Q: What does DD-RSH-CAM give for a chromium-on-aluminum substitution (CrAl) in ordered In0.5Al0.5P (space group P-4m2) (remark: this method missed its lab check on levels)?
A: The emission FWHM at 300 K for electron capture in charge state 0 is 0.30 eV.

Q: What does HSE give for an iridium-on-zinc substitution (IrZn) in zinc blende ZnS?
A: The emission FWHM at 300 K for electron capture in charge state +1 is 0.36 eV.

Task: estimate the HSE result for Ge on Zn's site in MgZn7Se8 (space group F-43m) (an ordered alloy, on the 4b site with 4 Se neighbours at a mean 2.47 Å).
Answer: emission bandwidth at 300 K for hole capture by a center of charge 0 0.36 eV

Q: What does DD-RSH-CAM give for an iridium-on-silicon substitution (IrSi) in ZrSiO4 (space group I41/amd)?
A: The emission bandwidth at 300 K for hole capture by a center of charge -1 is 0.68 eV.

Q: What does HSE give for a gold-on-gallium substitution (AuGa) in zinc blende GaP (remark: may be too deep)?
A: The emission bandwidth at 300 K for hole capture by a center of charge -2 is 0.22 eV.

Q: What does DD-RSH-CAM give for vanadium (V, which isn't a vacancy) on Al's site in luzonite Ga3AlAs4 (space group P-43m) (an ordered alloy) (remark: this method missed its lab check on levels)?
A: The emission bandwidth at 300 K for hole capture by a center of charge -1 is 0.25 eV.

Task: estimate the DD-RSH-CAM result for interstitial Ni in rhombohedral LaAlO3 (space group R-3c) (remark: a lower state may be missing; this method missed its lab check on levels).
Answer: emission FWHM at 300 K for electron capture in charge state +2 0.87 eV

Task: estimate the HSE result for an iron-on-aluminum substitution (FeAl) in ordered In0.25Al0.75P (space group P-43m) (atomically ordered alloy) (remark: this method missed its lab check on levels).
Answer: emission FWHM at 300 K for electron capture in charge state 0 0.23 eV

Q: What does HSE give for a calcium-on-aluminum substitution (CaAl) in ordered Ga0.25Al0.75P (space group P-43m) (atomically ordered alloy) (remark: not converged with the cell's size; not checked against measurements)?
A: The emission FWHM at 300 K for electron capture in charge state 0 is 0.31 eV.

Q: What does HSE give for a chromium-on-indium substitution (CrIn) in ordered In0.25Al0.75As (space group P-43m) (atomically ordered alloy) (remark: this method missed its lab check on levels)?
A: The emission FWHM at 300 K for electron capture in charge state 0 is 0.25 eV.

Task: estimate the HSE result for a silver-on-zinc substitution (AgZn) in ordered ZnSe0.25S0.75 (space group P-43m) (atomically ordered alloy).
Answer: emission FWHM at 300 K for electron capture in charge state 0 0.28 eV

Task: estimate the DD-RSH-CAM result for Ru on Ge's site in cristobalite-like GeSe2 (space group I-42d) (remark: a lower state may be missing).
Answer: emission bandwidth at 300 K for hole capture by a center of charge -1 0.37 eV

Task: estimate the HSE result for interstitial Co in rhombohedral BaTiO3 (space group R3m) (remark: a lower state may be missing; this method missed its lab check on levels).
Answer: emission FWHM at 300 K for electron capture in charge state +3 0.61 eV

Q: What does HSE give for a bismuth-on-yttrium substitution (BiY) in Al3YN4 (space group Cm) (atomically ordered alloy)?
A: The emission FWHM at 300 K for electron capture in charge state +2 is 0.61 eV.

Task: estimate the HSE result for a palladium-on-magnesium substitution (PdMg) in ordered Mg0.75Cd0.25Te (space group P-43m) (atomically ordered alloy).
Answer: emission FWHM at 300 K for electron capture in charge state 0 0.26 eV

Task: estimate the DD-RSH-CAM result for Nb on Zn's site in MgZnSe2 (space group P-4m2) (an ordered alloy).
Answer: emission FWHM at 300 K for electron capture in charge state +2 0.36 eV